Simulation summary

With HSE, we obtain for tetragonal Zn2GeS4 (I-4) (temperature: 300) a lattice thermal conductivity along c at 300 K by the Boltzmann equation in HSE06 of 10.65 W/(m K) and a rise in the lattice thermal conductivity in HSE06 at 300 K with one isotope of each element of 4.34 %.
With Meep, on r2SCAN with the gap of HSE06, we obtain for monoclinic InRuO4 (indium ruthenium oxide) (P21/c) a wire-grid extinction ratio at 365 nm of 16.8 dB and a wire-grid transmittance at 365 nm of 72 %.
Calculations on Mg2ZrO4 (P4122) with r²SCAN yield an energy of formation of -3.24 eV per atom.
With r²SCAN, we obtain for the (310) surface of cubic V-Sn compound V3Sn (Pm-3n) a surface energy of 2.01 J/m².